First-principles data

MgSO4·11H2O (space group P-1, No. 2)
functional: r2SCAN+rVV10
electron mass (along c): 0.61 m_e
electron mass (across that direction): 0.54 m_e

CaRh2Cu4 (space group I4/mmm, No. 139)
functional: DFT-r2SCAN
mean Bader charge (Ca): 1.38 e
mean Bader charge (Rh): -0.47 e
mean Bader charge (Cu): -0.11 e